When the (0001) surface plane of Sr$_5$V$_3$O$_{12}$Cl (strontium chlorovanadate) (P6$_3$/m) is calculated with DFT (r2SCAN) (remark: perhaps lowered by a distortion), the surface energy is 0.70 J/m². When the (111) surface plane of Os$_2$NbGa (Fm$\bar{3}$m) is calculated with DFT (r2SCAN), the surface energy is 3.24 J/m². We ran DFT-PBEsol on the (110) surface plane of Li$_2$PdIn (F$\bar{4}$3m) and found that its surface energy is 0.96 J/m². We ran DFT (r2SCAN) on the (10$\bar{1}$) surface plane of BaS$_2$ (barium disulfide) (C2/c) and found that its surface energy is 0.26 J/m². When the (001) surface plane of Mn$_3$Ni$_5$ (Cmmm) is calculated with DFT (r2SCAN), the surface energy is 2.35 J/m². When the (11$\bar{2}$2) surface plane of BaBi$_2$O$_6$ (P$\bar{3}$1m) is calculated with DFT (r2SCAN), the surface energy is 0.78 J/m². We ran r2SCAN+rVV10 on the (0001) surface plane of TlHfSe$_2$ (R$\bar{3}$m) and found that its surface energy is 0.26 J/m². We ran DFT (r2SCAN) on the (001) surface of Zr2Ni (I4/mmm) and found that its surface energy is 1.69 J/m². When the (10-17) surface of Sb4Te2S (R-3m) is calculated with r2SCAN+rVV10 (remark: perhaps lowered by a distortion), the surface energy is 0.45 J/m². We ran DFT (r2SCAN) on the (111) surface of Ta5Ga3 (I4/mcm) and found that its surface energy is 2.48 J/m². When the (001) surface plane of ScRhGa$_3$ (Pnma) is calculated with DFT (r2SCAN), the surface energy is 1.37 J/m². When the (111) surface plane of Ni$_3$RhAl$_4$ (P4/mmm) (non-spin-polarized) is calculated with DFT (r2SCAN), the surface energy is 2.01 J/m². When the (111) surface of C15 LaMg2 (Fd-3m) is calculated with DFT (r2SCAN), the surface energy is 0.90 J/m². We ran DFT (r2SCAN) on the (31-1) surface of Rh2Pt5 (C2/m) and found that its surface energy is 1.80 J/m². When the (100) surface plane of Ag$_2$SiS$_3$ (Cc) is calculated with r2SCAN+rVV10 (remark: perhaps lowered by a distortion), the surface energy is 0.57 J/m². When the (100) surface plane of Ti$_5$AlSb$_2$ (I4/mcm) is calculated with DFT (r2SCAN), the surface energy is 1.58 J/m². We ran DFT (r2SCAN) on the (100) surface plane of LiBa$_3$Zr$_5$Ta$_3$O$_{21}$ (Cmc2$_1$) and found that its surface energy is 1.15 J/m². We ran DFT (r2SCAN) on the (110) surface plane of ordered Mg$_{0.75}$Cd$_{0.25}$S (Pmn2$_1$) and found that its surface energy is 0.59 J/m². We ran r2SCAN+rVV10 on the (101) surface of chalcopyrite ZnSnAs2 (I-42d) and found that its surface energy is 0.80 J/m². When the (111) surface of Ni3In (Pm-3m) is calculated with DFT (r2SCAN), the surface energy is 1.44 J/m². When the (122) surface plane of SbSe$_2$ (Cmc2$_1$) is calculated with r2SCAN+rVV10, the surface energy is 0.36 J/m². We ran DFT (r2SCAN) on the (110) surface plane of Pr$_2$Ir$_3$Al$_9$ (Cmcm) and found that its surface energy is 1.70 J/m². We ran r2SCAN+rVV10 on the (01$\bar{1}$3) surface plane of CaGa$_2$H$_2$ (P$\bar{3}$m1) and found that its surface energy is 0.96 J/m². When the (210) surface of GaTaO4 (Pnc2) is calculated with DFT (r2SCAN), the surface energy is 1.82 J/m².